Calculated properties

Task: estimate the r2SCAN meta-GGA result for MgPd4Ag (C2/m).
Answer: DOS(E_F) 0.45 per eV per atom

Task: estimate the r2SCAN meta-GGA result for CuLi3Na2O4 (C2/m).
Answer: average QTAIM atomic volume of Na 8.7 Å³, average QTAIM atomic volume of Li 3.2 Å³, average QTAIM atomic volume of Cu 13.9 Å³ and average QTAIM atomic volume of O 17.1 Å³

Q: What does r2SCAN+rVV10 give for NiTaTe5 (Cmcm)?
A: The DOS(E_F) is 0.27 per eV per atom.

Task: estimate the r2SCAN meta-GGA result for Sr2Cu2CmRuO9 (P3m1).
Answer: volume per atom 11.6 Å³/atom

Task: estimate the r2SCAN meta-GGA result for Zn5Au7La (Imm2).
Answer: ⟨q_Bader⟩(La) 1.71 e, ⟨q_Bader⟩(Au) -0.56 e and ⟨q_Bader⟩(Zn) 0.44 e

Q: What does r2SCAN meta-GGA give for MgPd3P (P21/c)?
A: The Pd 4d electron count per atom (filled states) is 9.3, the E_F-referenced center of mass of the occupied Pd 4d partial DOS is -3.21 eV, the P 3p electron count per atom (filled states) is 3.7 and the E_F-referenced center of mass of the occupied P 3p partial DOS is -4.78 eV.

Q: What does r2SCAN+U give for CrGaRb2F6 (Fm-3m)?
A: The VB1–VB2 splitting in the spin channel of the VBM is 0.40 eV.

Q: What does r2SCAN meta-GGA give for NiHo4B14 (P4/mnc)?
A: The real part of the dielectric constant at a wavelength of 633 nm is 0.23 and the imaginary part of the dielectric constant at a wavelength of 633 nm is 13.

Task: estimate the r2SCAN meta-GGA result for Ru2NbZr (P4/mmm).
Answer: colour parameter L* 78, CIE a* -1, b* -2 and CIELAB chroma C* 2

Q: What does r2SCAN shifted to the HSE06 gap give for K3FeNp2O9 (P-3m1)?
A: The n(E ⊥ c) at 589 nm is 2.38 and the refractive index at 589 nm for light polarized along c is 2.41.

Task: estimate the r2SCAN meta-GGA result for AgPtMg2 (Pmmm).
Answer: colour parameter L* 87, CIE a* 3, b* 4 and CIELAB chroma C* 5

Q: What does r2SCAN meta-GGA give for RhFeLa2Si4 (Amm2)?
A: The hydrostatic bulk modulus is 102 GPa.

Q: What does r2SCAN+rVV10 give for Hg2LiNaCl6 (R-3)?
A: The volume per atom is 23.3 Å³/atom.

Task: estimate the r2SCAN+U result for Li3FeCO7P (P2_1/m).
Answer: energy above the ground-state hull 51 meV per atom and calculated density 2.90 g/cm³

Task: estimate the r2SCAN+U result for BaCrF4 (I4/mcm).
Answer: average QTAIM atomic volume of Ba 23.6 Å³, average QTAIM atomic volume of Cr 13.4 Å³ and average QTAIM atomic volume of F 15.8 Å³

Task: estimate the r2SCAN+rVV10 result for Y4LaTe5 (Immm).
Answer: La 5d electron count per atom (filled states) 2.4, La 4f electron count per atom (filled states) 0.2, E_F-referenced center of mass of the occupied La 4f partial DOS -1.96 eV, Y 4d electron count per atom (filled states) 2.2, Te 5s electron count per atom (filled states) 1.6 and E_F-referenced center of mass of the occupied Te 5s partial DOS -12.83 eV